Simulation summary

r2SCAN with HSE06 band edges gives N on O's site in Nb2O2(Se2O5)(SeO3)2 in Pc (site 2a at 0.18 0.01 0.05) a transition level above valence band (+3/+2) of 0.77 eV and a transition level below conduction band (+3/+2) of 2.95 eV.
DD-RSH-CAM gives the Te vacancy in ZnCu2SiTe2S2 in C2 a transition level above valence band (+2/0) of 0.32 eV and a transition level below conduction band (+2/0) of 1.80 eV.
r2SCAN with HSE06 band edges predicts that a N substitutional on S in Zn2OS in I-42d has a transition level above valence band (+2/+1) of 0.55 eV, a transition level below conduction band (+2/+1) of 2.01 eV, a transition level above valence band (+1/0) of 0.62 eV, a transition level below conduction band (+1/0) of 1.94 eV, a transition level above valence band (0/-1) of 0.96 eV and a transition level below conduction band (0/-1) of 1.59 eV.
HSE06 gives a Li substitutional on Ca in β-Ca2SiO4 in P2_1/c (4e Wyckoff site, (x, y, z) = (0.3, 0.66, 0.57)) (remark: further charges may be stable) a transition level above valence band (0/-1) of 0.79 eV and a transition level below conduction band (0/-1) of 5.85 eV.
HSE06 gives a Ba substitutional on Cs in CsTa3O12Se2 in P-3m1 a transition level above valence band (+1/0) of 4.13 eV and a transition level below conduction band (+1/0) of 0.01 eV.
PBE0 gives a N substitutional on O next to a N substitutional on O in alpha-quartz SiO2 (remark: the host may rearrange around N_O–N_O(+2)) a transition level above valence band (+2/+1) of 1.24 eV.
DD-RSH-CAM predicts that a N substitutional on S in InCuSeS in Cc has a transition level above valence band (0/-1) of 0.94 eV and a transition level below conduction band (0/-1) of 0.44 eV.
r2SCAN+rVV10 with HSE06 band edges predicts that the Ca vacancy in Ca2SrTe3 in Immm has a transition level above valence band (-1/-2) of 0.56 eV and a transition level below conduction band (-1/-2) of 1.77 eV.
DD-RSH-CAM predicts that an interstitial H atom in tetragonal InAgSe2 has a transition level above valence band (+1/0) of 1.29 eV and a transition level below conduction band (+1/0) of 0.01 eV.
r2SCAN+rVV10 with HSE06 band edges predicts that interstitial Si in 2H-MoS2 in P63/mmc has a transition level above valence band (+2/+1) of 0.81 eV and a transition level below conduction band (+2/+1) of 0.66 eV.
DD-RSH-CAM gives a Fe substitutional on Mg in InMg2AgSe4 in I-42m a transition level above valence band (+1/0) of 0.56 eV and a transition level below conduction band (+1/0) of 2.33 eV.
HSE06 predicts that interstitial S in MgZn3S4 in P-43m (remark: further charges may be stable) has a transition level above valence band (+2/0) of 0.56 eV, a transition level below conduction band (+2/0) of 3.01 eV, a transition level above valence band (0/-2) of 3.36 eV and a transition level below conduction band (0/-2) of 0.21 eV.